When Fe₂Y₃B₂N₃ (space group No. 139) is calculated with HSE06, the DOS near EF (about ±0.2 eV) is 0.174 states/eV per atom, the spin polarisation of the electronic states near the Fermi level is 5.85 % and the largest on-site spin moment is 2.256 μ_B.

We ran HSE06 on a (101̄0) slab of SrAgCu₂Sb₂ (strontium silver copper antimonide) (space group No. 164) (3.8 Å thick film) and found that its DOS near EF (about ±0.2 eV) is 0.341 states/eV per atom.

When a slab cut parallel to the (010) plane of intermetallic CaAuZn₂ (≈10-Å-thick layer with the outermost Ca substituted by Li, indices in the ordered crystal's lattice basis) is calculated with WC (remark: doubtful), the DOS near EF (about ±0.2 eV) is 0.373 states/eV per atom.

We ran HSE06 on the (100) surface of FeCoPtNi (space group I-4m2) (7.3 Å film) (remark: doubtful: the cells may be in different spin or electronic states, so their differences needn't come from the stated change) and found that its DOS near EF (about ±0.2 eV) is 0.317 states/eV per atom and its spin polarisation of the electronic states near the Fermi level is -29.68 %.